DFT results

At the TASK level, the oxygen vacancy complexed with 2 H in the vicinity of the interface of amorphous Al2O3 with bixbyite-type In2O3(001) (depth into In2O3 (bixbyite) from interface 1: 0.0 Å) (remark: one site in one model; shallow levels aren't counted; the passivant doesn't stay bonded at the defect; a nearby site is lower; a lower state of another sort isn't counted; its depth differs with its charge) shows a stable charge with the Fermi level at the VBM of bixbyite In2O3 of 4 e and a stable charge with the Fermi level at the CBM of bixbyite In2O3 of 0.00 e.